ZrTa₂SiC₄ in #160 by PBEsol → formation energy -0.37 eV per atom
ordered Ga₀.₅Al₀.₅P in #160 by optB88-vdW → direction-averaged hole mass m_h (harmonic mean) 0.267 m₀
scandium bismuth selenide Sc₄BiSe₃ in #47, -1.2% uniaxial deformation along [010] by HSE06 → calculated electronic band gap 0.00 eV
C₉H₅N in #2, at 3 GPa by non-SCC DFTB+LJ (tight binding) → calculated electronic band gap 3.82 eV
cadmium selenide CdSe in #225, +1.5% uniaxial deformation along [001], cell otherwise fixed by WC → calculated electronic band gap 0.00 eV; vs expt.: unstrained CdSe (α, P63mc): band gap 1.74 eV (298 K)
strontium platinum silver antimonide Sr₂Pt₄AgSb₃ in #115, -1.5% uniaxial deformation along [001] by r²SCAN → cell parameter a 4.692 Å, unit-cell edge length c 10.33 Å, mass per unit volume 10.43 g/cm3, mean nearest-neighbor separation 2.797 Å, distance from platinum to the closest atom in its first coordination shell 2.570 Å, longest Pt–neighbour distance in the first coordination sphere 2.682 Å
CTe₂ in #62 by r2SCAN+D3(BJ) → formation energy 1.12 eV per atom
strontium palladium iron arsenide SrPdFeAs₂ in #22, +0.8% uniaxial deformation along [001] by PBEsol → average volume per atom 19.3 Å³ per atom